DFT results

Crystal & Symmetry & System & Functional & E_form [eV per atom] \\
\hline
orthorhombic Cl8NbSi & Immm & - & r²SCAN+rVV10 & -1.55 \\
tetragonal B2Mo4NiSi & I4/mcm & - & DFT (r2SCAN) & -0.38 \\
ZrH3 & Pm-3n & - & DFT (r2SCAN) & -0.40 \\
SO3I3Cl & P21 & - & HSE06+D3 & -0.56 \\
rhombohedral Ag3Hg2 & R-3m & no spin & DFT (r2SCAN) & 0.05 \\
PbZrS3 & Pnma & - & DFT (r2SCAN) & -1.32 \\
hexagonal BaHgO2 & P6_3/mmc & - & DFT (r2SCAN) & -1.74 \\
LiMnFeO3 & C2221 & - & r²SCAN+U & -1.94 \\
Mn3CrO8 & P2/m & - & r²SCAN+U & -1.89 \\
orthorhombic KRbTe3 & Pmmn & - & DFT (r2SCAN) & -0.86 \\
tetragonal Ir3MgSn6 & I4/mmm & - & DFT (r2SCAN) & -0.35 \\
orthorhombic cobalt oxide hydroxide & Pnnm & - & DFT (PBEsol) & -1.14 \\